1. reaction Ru(EtCp)* + O* → Ru(cyclo[C(CH2CH3)CCHCHCH])* + OH* on Ru(10-15): harmonic transition-state theory on r2SCAN+rVV10//rev-vdW-DF2 (remark: the same calculation in rev-vdW-DF2 missed its lab check on barriers; the barrier may be far too high, as the path may not begin at the reactant's lowest pose) log10 of the forward rate constant in s⁻¹ (200 °C, per site at unit coverages) -3.2, log10 of the forward rate constant in s⁻¹ (300 °C, per site at unit coverages) -0.3, log10 of the forward rate constant in s⁻¹ (400 °C, per site at unit coverages) 1.7, log10 of the backward rate constant in s⁻¹ (300 °C, per site at unit coverages) 3.5
2. dissociation of adsorbed CH3CH2CH into adsorbed CH3CH2C and H on Mo(110): harmonic transition-state theory on RPBE//rev-vdW-DF2 log10 of the forward rate constant in s⁻¹ (200 °C) 12.8, log10 of the forward rate constant in s⁻¹ (300 °C) 12.9, log10 of the forward rate constant in s⁻¹ (400 °C) 13.0, log10 of the backward rate constant in s⁻¹ (300 °C, per site at unit coverages) 4.9